DFT results

- NaAm(CO₃)₂ (Pmc2₁, orthorhombic): r2SCAN shifted to the HSE06 gap refractive index n (λ → ∞) 1.72, electronic part of the relative permittivity (εel) 2.96, index of refraction n for 589 nm light 1.75, zero-frequency electronic birefringence Δn(0) 0.148, birefringence at a wavelength of 589 nm 0.166, Abbe number Vd 30
- BaY₄Si₃O₁₃ (P6₃, hexagonal): r2SCAN shifted to the HSE06 gap refractive index n (λ → ∞) 1.81, electronic part of the relative permittivity (εel) 3.28, index of refraction n for 589 nm light 1.83, zero-frequency electronic birefringence Δn(0) 0.020, birefringence at a wavelength of 589 nm 0.021, Abbe number Vd 57
- SrAgNiF₆ (P2₁/c, monoclinic): r2SCAN+U shifted to the HSE06 gap refractive index n (λ → ∞) 1.83, electronic part of the relative permittivity (εel) 3.34, index of refraction n for 589 nm light 2.33, zero-frequency electronic birefringence Δn(0) 0.291, birefringence at a wavelength of 589 nm 0.809, photon energy hν at the 1 per micron onset of direct absorption 1.85 eV
- LiBi₂Cl₇ (P-1, triclinic): r2SCAN shifted to the HSE06 gap + SOC refractive index n (λ → ∞) 2.08, electronic part of the relative permittivity (εel) 4.32, index of refraction n for 589 nm light 2.19, zero-frequency electronic birefringence Δn(0) 0.063, birefringence at a wavelength of 589 nm 0.078, Abbe number Vd 12
- RuAsTe (P2₁, monoclinic): r2SCAN shifted to the HSE06 gap refractive index n (λ → ∞) 4.12, electronic part of the relative permittivity (εel) 17.0, index of refraction n for 589 nm light 5.01, zero-frequency electronic birefringence Δn(0) 0.218, birefringence at a wavelength of 589 nm 0.258, photon energy hν at the 1 per micron onset of direct absorption 1.72 eV
- CaCo₃O(PO₄)₃ (P2₁/m, monoclinic): r2SCAN+U shifted to the HSE06 gap refractive index n (λ → ∞) 1.97, electronic part of the relative permittivity (εel) 3.86, index of refraction n for 589 nm light 2.14, zero-frequency electronic birefringence Δn(0) 0.119, birefringence at a wavelength of 589 nm 0.207, photon energy hν at the 1 per micron onset of direct absorption 2.38 eV
- C₁₁H₁₀O₃ (P2₁, monoclinic): r2SCAN+rVV10 shifted to the HSE06 gap refractive index n (λ → ∞) 1.88, electronic part of the relative permittivity (εel) 3.53, index of refraction n for 589 nm light 2.06, zero-frequency electronic birefringence Δn(0) 0.682, birefringence at a wavelength of 589 nm 1.024, photon energy hν at the 1 per micron onset of direct absorption 2.68 eV
- Cs₃PbCd₂Br₉ (P-3m1, trigonal): r2SCAN+rVV10 shifted to the HSE06 gap refractive index n (λ → ∞) 1.96, electronic part of the relative permittivity (εel) 3.85, index of refraction n for 589 nm light 2.05, zero-frequency electronic birefringence Δn(0) 0.008, birefringence at a wavelength of 589 nm 0.012, photon energy hν at the 1 per micron onset of direct absorption 3.35 eV
- RbSH (rubidium bisulfide) (R3m, rhombohedral): r2SCAN+rVV10 shifted to the HSE06 gap refractive index n (λ → ∞) 1.69, electronic part of the relative permittivity (εel) 2.85, index of refraction n for 589 nm light 1.72, zero-frequency electronic birefringence Δn(0) 0.001, birefringence at a wavelength of 589 nm 0.010, Abbe number Vd 27
- Na2BrCl (R-3m): r2SCAN shifted to the HSE06 gap refractive index n (λ → ∞) 1.64, electronic part of the relative permittivity (εel) 2.68, index of refraction n for 589 nm light 1.66, zero-frequency electronic birefringence Δn(0) 0.000, birefringence at a wavelength of 589 nm 0.000, Abbe number Vd 41
- FrGdSe4 (P4/nbm): r2SCAN+rVV10 shifted to the HSE06 gap refractive index n (λ → ∞) 2.58, electronic part of the relative permittivity (εel) 6.67, index of refraction n for 589 nm light 2.90, zero-frequency electronic birefringence Δn(0) 0.459, birefringence at a wavelength of 589 nm 0.681, photon energy hν at the 1 per micron onset of direct absorption 2.25 eV
- zinc-blende cadmium monosulfide (F-43m, cubic): r2SCAN shifted to the HSE06 gap refractive index n (λ → ∞) 2.29, electronic part of the relative permittivity (εel) 5.24, index of refraction n for 589 nm light 2.57, photon energy hν at the 1 per micron onset of direct absorption 2.12 eV, calculated onset–gap separation (E_onset − E_gap) 0.02 eV, photon energy hν at the 10 per micron onset of direct absorption 3.34 eV [measured: refractive index 2.5 (hawleyite, at 589 nm), electronic permittivity 5.27 (zincblende)]
- Cs₂K₂ZnSb₂ (R-3m, rhombohedral): r2SCAN+rVV10 shifted to the HSE06 gap refractive index n (λ → ∞) 2.35, electronic part of the relative permittivity (εel) 5.52, index of refraction n for 589 nm light 3.03, zero-frequency electronic birefringence Δn(0) 0.551, birefringence at a wavelength of 589 nm 1.199, photon energy hν at the 1 per micron onset of direct absorption 2.04 eV
- Sr2PbSnO6 (P21/c): r2SCAN shifted to the HSE06 gap refractive index n (λ → ∞) 2.12, electronic part of the relative permittivity (εel) 4.51, index of refraction n for 589 nm light 2.26, zero-frequency electronic birefringence Δn(0) 0.011, birefringence at a wavelength of 589 nm 0.009, photon energy hν at the 1 per micron onset of direct absorption 2.65 eV
- CsLiUF8 (I-4): r2SCAN shifted to the HSE06 gap refractive index n (λ → ∞) 1.59, electronic part of the relative permittivity (εel) 2.53, index of refraction n for 589 nm light 1.63, zero-frequency electronic birefringence Δn(0) 0.038, birefringence at a wavelength of 589 nm 0.042, Abbe number Vd 23
- Sn₃W(PO₄)₆ (R3, rhombohedral): r2SCAN shifted to the HSE06 gap refractive index n (λ → ∞) 1.71, electronic part of the relative permittivity (εel) 2.91, index of refraction n for 589 nm light 1.74, zero-frequency electronic birefringence Δn(0) 0.003, birefringence at a wavelength of 589 nm 0.004, Abbe number Vd 27
- C12H17N4O6P (Pmn21): r2SCAN+rVV10 shifted to the HSE06 gap refractive index n (λ → ∞) 1.72, electronic part of the relative permittivity (εel) 2.95, index of refraction n for 589 nm light 1.75, zero-frequency electronic birefringence Δn(0) 0.106, birefringence at a wavelength of 589 nm 0.122, Abbe number Vd 28
- SrLaCuSe3 (Cmcm): r2SCAN+rVV10 shifted to the HSE06 gap refractive index n (λ → ∞) 2.55, electronic part of the relative permittivity (εel) 6.48, index of refraction n for 589 nm light 2.76, zero-frequency electronic birefringence Δn(0) 0.077, birefringence at a wavelength of 589 nm 0.080, photon energy hν at the 1 per micron onset of direct absorption 2.57 eV
- MnTi5(PO4)6 (P1): r2SCAN+U shifted to the HSE06 gap refractive index n (λ → ∞) 1.96, electronic part of the relative permittivity (εel) 3.86, index of refraction n for 589 nm light 1.75, zero-frequency electronic birefringence Δn(0) 0.362, birefringence at a wavelength of 589 nm 0.410, photon energy hν at the 1 per micron onset of direct absorption 1.38 eV
- Ca2GeTe4 (Pnma): r2SCAN+rVV10 shifted to the HSE06 gap refractive index n (λ → ∞) 2.58, electronic part of the relative permittivity (εel) 6.63, index of refraction n for 589 nm light 3.17, zero-frequency electronic birefringence Δn(0) 0.162, birefringence at a wavelength of 589 nm 0.335, photon energy hν at the 1 per micron onset of direct absorption 2.06 eV
- CmSiBO5 (P31): r2SCAN shifted to the HSE06 gap refractive index n (λ → ∞) 1.76, electronic part of the relative permittivity (εel) 3.11, index of refraction n for 589 nm light 1.78, zero-frequency electronic birefringence Δn(0) 0.016, birefringence at a wavelength of 589 nm 0.016, Abbe number Vd 78
- C₂₀H₁₅OPS₂ (P-1, triclinic): r2SCAN+rVV10 shifted to the HSE06 gap refractive index n (λ → ∞) 1.92, electronic part of the relative permittivity (εel) 3.68, index of refraction n for 589 nm light 2.02, zero-frequency electronic birefringence Δn(0) 0.259, birefringence at a wavelength of 589 nm 0.380, Abbe number Vd 10
- FeNb₃(PO₄)₆ (R3, rhombohedral): r2SCAN+U shifted to the HSE06 gap refractive index n (λ → ∞) 1.79, electronic part of the relative permittivity (εel) 3.21, index of refraction n for 589 nm light 1.84, zero-frequency electronic birefringence Δn(0) 0.015, birefringence at a wavelength of 589 nm 0.017, Abbe number Vd 23
- C₁₃H₁₀O₅ (P-1, triclinic): r2SCAN+rVV10 shifted to the HSE06 gap refractive index n (λ → ∞) 1.74, electronic part of the relative permittivity (εel) 3.04, index of refraction n for 589 nm light 1.79, zero-frequency electronic birefringence Δn(0) 0.320, birefringence at a wavelength of 589 nm 0.366, Abbe number Vd 22
- MgFe₂NbO₆ (P1, triclinic): r2SCAN+U shifted to the HSE06 gap refractive index n (λ → ∞) 2.22, electronic part of the relative permittivity (εel) 4.91, index of refraction n for 589 nm light 2.34, zero-frequency electronic birefringence Δn(0) 0.123, birefringence at a wavelength of 589 nm 0.150, photon energy hν at the 1 per micron onset of direct absorption 2.89 eV
- CsYGeSe₃ (P2₁/m, monoclinic): r2SCAN+rVV10 shifted to the HSE06 gap refractive index n (λ → ∞) 2.56, electronic part of the relative permittivity (εel) 6.55, index of refraction n for 589 nm light 3.01, zero-frequency electronic birefringence Δn(0) 0.441, birefringence at a wavelength of 589 nm 1.217, photon energy hν at the 1 per micron onset of direct absorption 1.68 eV
- Na₄Al₃Ge₃O₁₂Cl (P-43n, cubic): r2SCAN shifted to the HSE06 gap refractive index n (λ → ∞) 1.52, electronic part of the relative permittivity (εel) 2.30, index of refraction n for 589 nm light 1.53, Abbe number Vd 56, photon energy hν at the 1 per micron onset of direct absorption 6.32 eV, calculated onset–gap separation (E_onset − E_gap) 0.32 eV
- CoS₂O₆F₂ (cobalt(II) fluorosulfate) (P-3, trigonal): r2SCAN+U+rVV10 shifted to the HSE06 gap refractive index n (λ → ∞) 1.57, electronic part of the relative permittivity (εel) 2.46, index of refraction n for 589 nm light 1.58, zero-frequency electronic birefringence Δn(0) 0.069, birefringence at a wavelength of 589 nm 0.073, Abbe number Vd 72
- Sr₃AlSb₃ (Pnma, orthorhombic): r2SCAN+rVV10 shifted to the HSE06 gap refractive index n (λ → ∞) 3.11, electronic part of the relative permittivity (εel) 9.70, index of refraction n for 589 nm light 3.99, zero-frequency electronic birefringence Δn(0) 0.130, birefringence at a wavelength of 589 nm 0.449, photon energy hν at the 1 per micron onset of direct absorption 1.13 eV
- Fe₅Ti₃O₁₂ (P1, triclinic): r2SCAN+U shifted to the HSE06 gap refractive index n (λ → ∞) 2.41, electronic part of the relative permittivity (εel) 5.82, index of refraction n for 589 nm light 2.36, zero-frequency electronic birefringence Δn(0) 0.168, birefringence at a wavelength of 589 nm 0.465, photon energy hν at the 1 per micron onset of direct absorption 1.77 eV
- BaIn₂ThCl₈ (Pmmm, orthorhombic): r2SCAN+rVV10 shifted to the HSE06 gap refractive index n (λ → ∞) 1.94, electronic part of the relative permittivity (εel) 3.76, index of refraction n for 589 nm light 2.00, zero-frequency electronic birefringence Δn(0) 0.055, birefringence at a wavelength of 589 nm 0.069, Abbe number Vd 19
- Ag₂MgHgCl₆ (R3, rhombohedral): r2SCAN shifted to the HSE06 gap refractive index n (λ → ∞) 1.94, electronic part of the relative permittivity (εel) 3.77, index of refraction n for 589 nm light 2.01, zero-frequency electronic birefringence Δn(0) 0.046, birefringence at a wavelength of 589 nm 0.056, photon energy hν at the 1 per micron onset of direct absorption 3.19 eV